Calculated properties

monoclinic Cu3Na6O12Ti2Zr (space group C2/m, No. 12)
functional: r²SCAN
magnetic moment: 0.00 μ_B/atom

tetragonal magnesium nickel manganese fluoride MgNiMnF6 (space group P42nm, No. 102)
functional: r2SCAN+U
remark: the magnetic order is undecided
magnetic moment: 0.00 μ_B/atom

La4Ti3O12 (space group R-3)
functional: r²SCAN
magnetic moment: 0.00 μ_B/atom

rhombohedral GeInTe2 (space group R-3m, No. 166)
functional: LDA
magnetic moment: 0.00 μ_B/atom

Na4MgN (space group P4/nmm)
functional: r²SCAN
magnetic moment: 0.00 μ_B/atom

tetragonal tungsten trioxide (WO3) (space group I-42d, No. 122)
functional: r2SCAN+U
magnetic moment: 0.00 μ_B/atom

Rb3Cd7TlIn3Sb13 (space group R3m)
functional: r2SCAN+rVV10
magnetic moment: 0.00 μ_B/atom

cubic O6RbTe2 (space group Fd-3m, No. 227)
functional: r²SCAN
magnetic moment: 0.00 μ_B/atom

SrYbHf2O6 (space group Pmn21)
functional: r²SCAN
magnetic moment: 0.00 μ_B/atom

tetragonal Tl-Bi compound TlBi (space group P4/mmm, No. 123)
functional: r2SCAN+rVV10
magnetic moment: 0.00 μ_B/atom

monoclinic Pd-Ag-Zn compound Pd6Ag5Zn (space group P2/m, No. 10)
functional: r²SCAN
magnetic moment: 0.00 μ_B/atom

SrFe2O4 (space group Cmc21)
functional: r²SCAN
magnetic moment: 0.00 μ_B/atom